Electrons as charge carriers in NbSe2Br2 (C2/m) was studied in r²SCAN + spin-orbit coupling (remark: The undoped crystal's own electrons and holes change the coefficient by 10 μV/K or more up to 10¹⁸ per cm³ at 900 K, and the second set's often at heavier doping and lower temperature too. Those values hang on the gap, and on giving electrons and holes the same relaxation time. r2SCAN usually makes a gap too narrow. HSE06 gives these bands a gap of 1.73 eV), where its Seebeck coefficient at 900 K and a carrier concentration of 1e+18 cm⁻³ equals -540 μV/K, its Seebeck coefficient at 900 K and a carrier concentration of 1e+19 cm⁻³ equals -557 μV/K, its Seebeck coefficient at 900 K and a carrier concentration of 1e+20 cm⁻³ equals -365 μV/K and its Seebeck coefficient at 900 K and a carrier concentration of 1e+21 cm⁻³ equals -162 μV/K.

Electrons as charge carriers in ScV3O9 (C2/c) was studied in r²SCAN + spin-orbit coupling, where its Seebeck coefficient at 900 K and a carrier concentration of 1e+18 cm⁻³ equals -738 μV/K, its Seebeck coefficient at 900 K and a carrier concentration of 1e+19 cm⁻³ equals -540 μV/K, its Seebeck coefficient at 900 K and a carrier concentration of 1e+20 cm⁻³ equals -343 μV/K and its Seebeck coefficient at 900 K and a carrier concentration of 1e+21 cm⁻³ equals -159 μV/K.

Within r²SCAN + spin-orbit coupling, p-type transport in AgTi2(PO4)3 (R-3c) is found to have a Seebeck coefficient at 900 K and a carrier concentration of 1e+18 cm⁻³ of 805 μV/K, a Seebeck coefficient at 900 K and a carrier concentration of 1e+19 cm⁻³ of 606 μV/K, a Seebeck coefficient at 900 K and a carrier concentration of 1e+20 cm⁻³ of 408 μV/K and a Seebeck coefficient at 900 K and a carrier concentration of 1e+21 cm⁻³ of 209 μV/K.

P-type transport in La2Bi4O9 (C2) was studied in HSE06 + spin-orbit coupling, where its Seebeck coefficient at 900 K and a carrier concentration of 1e+18 cm⁻³ equals 714 μV/K, its Seebeck coefficient at 900 K and a carrier concentration of 1e+19 cm⁻³ equals 515 μV/K, its Seebeck coefficient at 900 K and a carrier concentration of 1e+20 cm⁻³ equals 316 μV/K and its Seebeck coefficient at 900 K and a carrier concentration of 1e+21 cm⁻³ equals 110 μV/K.

P-type transport in VSbO5 (C2/c) was studied in r²SCAN + spin-orbit coupling, where its Seebeck coefficient at 900 K and a carrier concentration of 1e+18 cm⁻³ equals 810 μV/K, its Seebeck coefficient at 900 K and a carrier concentration of 1e+19 cm⁻³ equals 611 μV/K, its Seebeck coefficient at 900 K and a carrier concentration of 1e+20 cm⁻³ equals 413 μV/K and its Seebeck coefficient at 900 K and a carrier concentration of 1e+21 cm⁻³ equals 213 μV/K.

Holes in Rb2Al2Sb2O7 (P-3m1) was studied in r²SCAN + spin-orbit coupling, where its Seebeck coefficient at 900 K and a carrier concentration of 1e+18 cm⁻³ equals 831 μV/K, its Seebeck coefficient at 900 K and a carrier concentration of 1e+19 cm⁻³ equals 633 μV/K, its Seebeck coefficient at 900 K and a carrier concentration of 1e+20 cm⁻³ equals 434 μV/K and its Seebeck coefficient at 900 K and a carrier concentration of 1e+21 cm⁻³ equals 235 μV/K.

Electrons as charge carriers in InAsS4 (I-4) was studied in r²SCAN + spin-orbit coupling, where its Seebeck coefficient at 900 K and a carrier concentration of 1e+18 cm⁻³ equals -630 μV/K, its Seebeck coefficient at 900 K and a carrier concentration of 1e+19 cm⁻³ equals -433 μV/K, its Seebeck coefficient at 900 K and a carrier concentration of 1e+20 cm⁻³ equals -243 μV/K and its Seebeck coefficient at 900 K and a carrier concentration of 1e+21 cm⁻³ equals -104 μV/K.

Electrons as charge carriers in orthorhombic perovskite BaZrS3 was studied in HSE06 + spin-orbit coupling, where its Seebeck coefficient at 900 K and a carrier concentration of 1e+18 cm⁻³ equals -680 μV/K, its Seebeck coefficient at 900 K and a carrier concentration of 1e+19 cm⁻³ equals -482 μV/K, its Seebeck coefficient at 900 K and a carrier concentration of 1e+20 cm⁻³ equals -287 μV/K and its Seebeck coefficient at 900 K and a carrier concentration of 1e+21 cm⁻³ equals -108 μV/K.